Calculated properties

Within r2SCAN, the (001) surface of CaLu2O4 (space group P4122) is found to have a surface energy γ of 1.2 J/m2.
Within r²SCAN+rVV10, the (131) surface of LiInHfZrS6 (space group C2) is found to have a surface energy γ of 0.6 J/m2.
Within r²SCAN+U, the (21-1) surface of Cu2ScO4 (space group C2/c) is found to have a surface energy γ of 1.2 J/m2.
Within r2SCAN, the (011) CoNiSi2 surface (space group Pmn21) is found to have a surface energy γ of 2.3 J/m2.
the (311) SnSiI8 surface (space group P213) was studied in r²SCAN+rVV10, where its surface energy γ equals 0.1 J/m2.
Within r2SCAN, the (310) surface of La3Bi5O12 (space group I-43m) is found to have a surface energy γ of 0.8 J/m2.
the (110) PtGe3O8 surface (space group C2/c) was studied in r2SCAN, where its surface energy γ equals 1.2 J/m2.
the (100) Cd2Be5Te7 surface (space group I-4m2) was studied in r²SCAN+rVV10, where its surface energy γ equals 0.5 J/m2.
the (11-20) La3Mg3Ni2Rh surface (space group P-62m) (without spin polarization) was studied in r2SCAN, where its surface energy γ equals 0.9 J/m2.
Within r2SCAN, the (112) surface of Rh3Al (space group I4/mmm) is found to have a surface energy γ of 1.9 J/m2.
Within r2SCAN, the (112) surface of UTaC2 (space group Pnma) is found to have a surface energy γ of 2.4 J/m2.
Within r2SCAN, the (001) K7La5H2O10 surface (space group C2/m) (remark: may be polar) is found to have a surface energy γ of 0.6 J/m2.